Formula & Symmetry & Case & Theory & Remark & Result \\
\hline
V$_3$Sb & Cmcm, #63 & - & r2SCAN & - & N(E) within ~0.2 eV of E$_F$ 0.662 states/eV per atom; Hill-averaged shear modulus G$_H$ 48.16 GPa; isotropic Young's modulus in the Voigt–Reuss–Hill (VRH) scheme 130.6 GPa; isotropic Poisson ratio (VRH) 0.356; aggregate compressional wave velocity V$_P$ 5.349 km/s; speed of sound (shear waves, polycrystal) 2.532 km/s \\
1T-titanium disulfide & P-3m1, #164 & +2% [0001] uniaxial strain & LDA & - & N(E) within ~0.2 eV of E$_F$ 0.228 states/eV per atom; mean carrier speed at the Fermi energy 3.735 10⁵ m/s; E$_{strain}$ 1.226 meV atom⁻¹; uniaxial stress (tension positive) 1.119 GPa \\
ordered Hf$_{0.5}$Zr$_{0.5}$ & P-6m2, #187 & +1% biaxial strain parallel to (0001) & PBEsol & - & N(E) within ~0.2 eV of E$_F$ 0.963 states/eV per atom; mean carrier speed at the Fermi energy 3.018 10⁵ m/s; E$_{strain}$ 2.441 meV atom⁻¹; mean in-plane normal stress in the tension-positive convention 1.752 GPa \\
Co$_3$Ir & Imm2, #44 & - & r2SCAN & - & N(E) within ~0.2 eV of E$_F$ 0.841 states/eV per atom; mean carrier speed at the Fermi energy 3.272 10⁵ m/s; spin polarization near the Fermi level -39.77 %; highest spin magnetic moment among all atomic sites 1.948 μ_B; orbital moment m$_{orb}$ of the most strongly magnetic element 0.098 μ_B \\
Sc$_2$GeN & P6$_3$/mmc, #194 & - & SCAN & - & N(E) within ~0.2 eV of E$_F$ 0.276 states/eV per atom \\
CuNiPtSc & Pmmm, #47 & - & rMS-RPBEl & - & N(E) within ~0.2 eV of E$_F$ 0.234 states/eV per atom; mean carrier speed at the Fermi energy 4.050 10⁵ m/s \\
V$_3$Cr & P4/nmm, #129 & - & PBEsol & - & N(E) within ~0.2 eV of E$_F$ 1.310 states/eV per atom \\
B5PN2Sb2 & Imm2 & - & mBEEF & - & N(E) within ~0.2 eV of E$_F$ 0.061 states/eV per atom \\
YSi$_2$ (yttrium disilicide) & P6/mmm, #191 & [0001] axis strained by +2%, remaining dimensions unchanged & mBEEF & - & N(E) within ~0.2 eV of E$_F$ 0.533 states/eV per atom; mean carrier speed at the Fermi energy 7.207 10⁵ m/s; E$_{strain}$ 2.865 meV atom⁻¹; uniaxial stress (tension positive) 2.643 GPa \\
Y$_3$O$_2$ & R-3m, #166 & - & OFR2 & doubtful: the average over energy may be far from the value at the Fermi level itself, and can even change the other way & N(E) within ~0.2 eV of E$_F$ 0.782 states/eV per atom \\
Ca2IrZnC & P4/mmm & at 15 GPa & SCAN & - & N(E) within ~0.2 eV of E$_F$ 0.419 states/eV per atom \\
L12 Pd$_3$V & - & +0.5% biaxial strain parallel to (001) & WC & - & N(E) within ~0.2 eV of E$_F$ 1.213 states/eV per atom; spin polarization near the Fermi level 88.11 %; highest spin magnetic moment among all atomic sites 1.357 μ_B \\
Zr2WRu3Si3 & Amm2 & +1.5% biaxial strain in the (001) plane & r2SCAN & - & N(E) within ~0.2 eV of E$_F$ 0.574 states/eV per atom; E$_{strain}$ 7.452 meV atom⁻¹; mean in-plane normal stress in the tension-positive convention 5.039 GPa \\
Y$_3$PSb$_2$ & P-3m1, #164 & -0.75% biaxial strain parallel to (0001) & AM05 & - & N(E) within ~0.2 eV of E$_F$ 0.199 states/eV per atom; E$_{strain}$ 1.071 meV atom⁻¹; mean in-plane normal stress in the tension-positive convention -0.821 GPa \\
IrFe$_4$Ti$_5$ & P4/mmm, #123 & - & LDA+SOC & - & N(E) within ~0.2 eV of E$_F$ 0.727 states/eV per atom; highest spin magnetic moment among all atomic sites 0.397 μ_B; highest atom-resolved orbital moment m$_L$ in absolute value 0.009 μ_B \\
ordered SrIn$_{0.75}$Al$_{0.25}$ & Pmm2, #25 & shear strain of +2.4% between the [100] and [001] directions & PBEsol & - & N(E) within ~0.2 eV of E$_F$ 0.564 states/eV per atom; E$_{strain}$ 0.660 meV atom⁻¹; shear stress 0.251 GPa \\